DFT results

B-doped wurtzite Al0.67Sc0.33N with B on 8.33% of cation sites, (0001) film, -3% biaxial strain, one Al28Sc16B4N48 SQS; r²SCAN+rVV10; ρ 3.466 g cm⁻³; ω_eff,⊥ of the polar phonons (⊥ c) 613 cm-1; effective polar phonon frequency (∥ c) 491 cm-1